Computed values

When K2TlInO4 (potassium thallium indium oxide) (P2/m, No. 10) is calculated with r²SCAN, the lowest optical phonon at the zone centre (negative if imaginary) is 94.63 cm⁻¹, the mean electronic relative permittivity is 4.064 and the long-wavelength refractive index (mean over directions) is 2.016.